First-principles data

In the lab, ThGe2 (Cmcm) shows a density of 8.64 g/cm³ (ZrSi2 type, pycnometry). Within r2SCAN, orthorhombic thorium digermanide (ThGe₂) (space group Cmcm, no. 63) is found to have a ρ of 8.86 g/cm3, a ΔE vs. competing phases of 22 meV/atom, an E_coh of 5.21 eV per atom and a D(EF) of 0.33 per eV per atom.
a cubic Pd(110)/orthorhombic Bi₂O₂S(021) stack was studied in r2SCAN+rVV10 with HSE06 band edges (remark: this method failed a lab check: a barrier's change between two metals on one substrate), where its ΦBn equals -0.0301 eV and its ΦBp equals 1.37 eV.